DFT results

bare Ru(0001), reaction PhPO3H2 → C6H6O3P* + H* (by O-H scission; PhPO3H2 = phenylphosphonic acid), 1.01 nm² cell by r²SCAN+rVV10 -> d_TS(O–H) of the bond cleaved in the reaction 1.23 Å, minimum possible magnitude of the transition state's imaginary frequency 1217 1/cm, ΔE_ZPE of the transition state with respect to the isolated reactants -0.27 eV